Calculated properties

Ba2RhH6 (space group Fm-3m) by DFT (r2SCAN) → density 4.90 g/cm³, energy above competing phases -27 meV/atom, cohesive energy 3.26 eV/atom, states at Fermi level 0.16 per eV per atom
Zr2Ni6Rh (space group C2/m), (100) surface by DFT (r2SCAN) → work function 4.0 eV
Al9Ir3Lu2 (space group Cmcm), (010) facet by DFT (r2SCAN) → surface energy 1.7 J/m²
GeHgLi2O4 (space group I-42m) by hybrid DFT (HSE06) → formation energy -1.6 eV per atom
HfMoO5 (space group C2/c), helium interstitial by DFT (r2SCAN) → change of the cell's net moment with one He atom added 0.00 μB
Mg4HfO6 (space group C2) by DFT (r2SCAN) → net magnetic moment 0.0 μB per atom
In3Si23 (space group Pm-3n) by DFT (r2SCAN) → net magnetic moment 0.0 μB per atom
CsHf4N5O (space group R-3m) by r2SCAN+rVV10 → density 8.62 g/cm³, energy above competing phases 7 meV/atom, cohesive energy 6.96 eV/atom
Sc2FeRh (space group Fm-3m) by DFT (r2SCAN) → density 6.19 g/cm³, energy above competing phases 150 meV/atom, cohesive energy 4.99 eV/atom, states at Fermi level 0.32 per eV per atom
Ta3C2N (space group P63/mmc), (10-10) surface by DFT (r2SCAN) → work function 4.0 eV
BiCuS (space group P1), (01-1) facet by DFT (r2SCAN) → surface energy 0.3 J/m²
Li5Ag4AuSc6In4O20 (space group C2/m), (130) surface by DFT (r2SCAN) → surface energy 1.2 J/m²
B4Mn3 (space group Immm), double counting: fixed, kelvin: 600 by r2SCAN+DMFT at 600 K with a fixed double counting, paramagnetic → paramagnet's gap by DMFT 0.0 eV, largest instantaneous local moment along one axis by DMFT 2.27 μB [experiment: B4Mn3 (Immm): band gap = 0 eV (metallic, no gap)]
B2GeRe5Ta2 (space group P4/mbm), (110) facet by DFT (r2SCAN) → surface energy 2.4 J/m²
K2Sc6Te9 (space group P-3m1) by r2SCAN+rVV10 (remark: the magnetic order is undecided) → net magnetic moment 0.0 μB per atom
LiP3 (space group Pmn21) by r2SCAN+rVV10 → density 2.15 g/cm³, cohesive energy 3.36 eV/atom